Compound	Case	Method	Remark	Result
clean Ir(111)	ordered monolayer of the alkyne C20H38 (R-C≡CH → RCC* + ½ H2, R = octadecyl), 5.24 molecules/nm², 1 per cell	optB88-vdW on rev-vdW-DF2 geometries	not checked against measurements; a thicker slab probably binds a little more strongly	reaction energy per molecule (from the uncoated surface and the gas, negative if favourable) -3.25 eV
adsorbate-free rutile-type TiO₂(110)	ordered monolayer of the thiol C12H23F3S (R-SH → RS* + H*, R = 12,12,12-trifluorododecyl, H* on a surface anion), 2.61 molecules/nm², 1 per cell	rev-vdW-DF2	not checked against measurements; sensitive to the slab's thickness	reaction energy per molecule (from the uncoated surface and the gas, negative if favourable) -1.85 eV; reaction energy per area (from the uncoated surface and the gas, negative if favourable) -4.8 eV/nm²
bare rutile GeO2(110)	ordered monolayer of the phosphonic acid C18H39O3P (R-PO(OH)2 → RPO3H* + H*, R = octadecyl, H* on a surface anion), 2.8 molecules per nm², 1 per cell	rev-vdW-DF2	not checked against measurements; sensitive to the slab's thickness	reaction energy per molecule (from the uncoated surface and the gas, negative if favourable) -4.36 eV; reaction energy per area (from the uncoated surface and the gas, negative if favourable) -12.2 eV/nm²
uncovered (101̄0) surface of hexagonal wurtzite-type ZnO	ordered monolayer of the carboxylic acid C13H23F3O2 (R-COOH → RCOO* + H*, R = 12,12,12-trifluorododecyl, H* on a surface anion), 2.98 molecules/nm², 1 per cell	r²SCAN+rVV10 on rev-vdW-DF2 geometries	not checked against measurements	reaction energy per molecule (from the uncoated surface and the gas, negative if favourable) -3.46 eV
clean Ni(111)	ordered monolayer of the carboxylic acid C13H23F3O2 (R-COOH → RCOO* + ½ H2, R = 12,12,12-trifluorododecyl), 3.21 molecules/nm², 1 per cell	optB88-vdW on rev-vdW-DF2 geometries	not checked against measurements	reaction energy per molecule (from the uncoated surface and the gas, negative if favourable) -2.30 eV
4H-SiC(0001), with one OH on each top Si atom	ordered monolayer of the aminosilane C14H16F17NSi (O-H* + R-SiMe2(NMe2) → O-SiMe2R* + HNMe2, R = 1H,1H,2H,2H-perfluorodecyl), 2.04 molecules/nm², 1 per cell	r²SCAN+rVV10 on rev-vdW-DF2 geometries	not checked against measurements; on the hexagonally stacked one of this polytype's two terraces; the reference surface relaxed to a lower form	reaction energy per molecule (from the uncoated surface and the gas, negative if favourable) -1.13 eV
bare tetragonal SrTiO3(001), SrO-ended	ordered monolayer of C6H6O (R-OH → RO* + H*, R = phenyl, H* on a surface anion), 3.3 molecules/nm², 1 per cell	rev-vdW-DF2	not checked against measurements	reaction energy per molecule (from the uncoated surface and the gas, negative if favourable) -1.84 eV; reaction energy per area (from the uncoated surface and the gas, negative if favourable) -6.1 eV/nm²
adsorbate-free rutile-type SnO₂(110)	ordered monolayer of the alcohol C10H5F17O (R-OH → RO* + H*, R = 1H,1H,2H,2H-perfluorodecyl, H* on a surface anion), 1.86 molecules/nm², 2 per cell	r²SCAN+rVV10 on rev-vdW-DF2 geometries	not checked against measurements; sensitive to the slab's thickness	reaction energy per molecule (from the uncoated surface and the gas, negative if favourable) -2.97 eV
uncoated RuAl(110) substrate	ordered monolayer of the carboxylic acid C11H5F17O2 (R-COOH → RCOO* + ½ H2, R = 1H,1H,2H,2H-perfluorodecyl), 3.19 molecules/nm², 2 per cell	BEEF-vdW on rev-vdW-DF2 geometries	not checked against measurements; r2SCAN+rVV10's magnetism here may be an artefact	reaction energy per molecule (from the uncoated surface and the gas, negative if favourable) -1.90 eV; work function of the uncoated surface 4.91 eV
clean Nb(110)	ordered monolayer of the phosphonic acid C18H39O3P (R-PO(OH)2 → RPO3H* + ½ H2, R = octadecyl), 5.21 molecules/nm², 2 per cell	optB88-vdW on rev-vdW-DF2 geometries	not checked against measurements	reaction energy per molecule (from the uncoated surface and the gas, negative if favourable) -5.25 eV